ZnMgO$_2$ (space group Pmc2$_1$), Na substitutional on Zn, ordered alloy / HSE06 hybrid DFT (remark: a further charge may be stable; not checked against measurements) / lowest stable charge: -1 e
Hf$_{0.25}$Zr$_{0.75}$O$_2$ with the monoclinic P21/c structure, Ca acceptors on 6.25% of the cation sublattice, O-site vacancies (3.12%) providing charge compensation, zero pressure, one Zr$_{23}$Hf$_7$Ca$_2$O$_{62}$ SQS / r2SCAN+rVV10 / mean Bader charge of Ca: 1.58 e / mean Bader charge of Zr: 2.67 e / mean Bader charge of Hf: 2.72 e / mean Bader charge of O: -1.35 e
Mo-O bond breaking by acid hydrolysis (H$_3$O⁺, aqueous) in the MoO$_2$(OH)-OMoO$_2$OH cluster model of MoO$_3$, 1 further explicit water, etchant at 1 mol/L, hydrolysis / LC-ωPBE-D3(BJ)/SMD//B3LYP-D4 (remark: this method missed its lab check; includes the metal's uptake of water; the metal may hold too few waters; with so few waters the separated reactants lie too high, so the etchant seems too reactive; forms with a further bridge, which can be much lower, were left out) / Gibbs energy of the reactant complex relative to the separated reactants (25 °C): 14.7 kJ/mol / Gibbs energy of the product complex relative to the separated reactants (25 °C): 53.5 kJ/mol
(0001) surface of ruthenium with every fcc hollow occupied by one hydrogen atom, C atom (in C12H31MoN4, which has no bond to the surface; bonded to N and 3 C; one of 2 alike) of reacted Mo(NtBu)2(NMe2)2 (turned into C12H31MoN4 (with H from the slab, with no bond to the surface)), adsorbed at a surface density of 0.63 × 10¹⁴ per cm² / r2SCAN on r2SCAN+rVV10 geometries (remark: other products may be lower) / Bader charge of C (ground state): 0.42 e / range of the initial-state C 1s shifts over the like atoms (highest less lowest): 0.33 eV
4H-SiC (space group P63mc), Al on Si's site next to vanadium (V, which isn't a vacancy) on Si's site, in its lowest form at each charge / HSE06 hybrid DFT (remark: not checked against measurements) / change in formation energy at a hydrostatic volume change of -1.5% (charge -1, Fermi level at the valence band top): 164 meV / change in formation energy at a hydrostatic volume change of +1.5% (charge -1, Fermi level at the valence band top): -161 meV / change in formation energy at -2% biaxial strain in the (001) plane (charge -1, Fermi level at the valence band top): 370 meV / change in formation energy at +2% biaxial strain in the (001) plane (charge -1, Fermi level at the valence band top): -566 meV / change in formation energy at -1% strain under uniaxial stress along [100] in the most favourable orientation (charge -1, Fermi level at the valence band top): 10 meV / change in formation energy at +1% strain under uniaxial stress along [100] in the most favourable orientation (charge -1, Fermi level at the valence band top): -137 meV
hydrogen-terminated Ge(001)-2×1 surface, reaction SiH3CH3(g) + H* → SiH2CH3* + H2(g) (exchange with a surface group; the two bonds swap partners) at a surface Ge atom, A = 2.56 nm² per surface cell / r2SCAN+rVV10 / zero-point correction to the activation barrier (from the adsorbed state): -0.06 eV / zero-point correction to the transition-state energy (relative to the separated reactants): -0.03 eV / zero-point correction to the adsorption energy before reaction: 0.03 eV / zero-point correction to the reaction energy (from the separated reactants to the separated products): -0.11 eV
V_O in a-SnO$_2$, averaged over 4 sites having 4 Sn about the O site, Fermi energy at the conduction band edge, with respect to ½O$_2$ / HSE06 hybrid DFT (remark: a learned potential made the glass; not checked against measurements) / formation energy (charge +2): 1.27 eV
ZnO, Pb substitutional on Zn, charge +1, spin 1/2, about C3v symmetry, nucleus: Zn with 4 O at 1.94 to 2.00 Å, 3.34 Å from the atom with the most spin, mean of 6 alike / PBEsol on HSE06 geometries (remark: the isotropic part lacks core polarization) / isotropic ⁶⁷Zn hyperfine coupling a: -1.60 MHz / axial ⁶⁷Zn hyperfine coupling b (A∥ = a + 2b): 0.30 MHz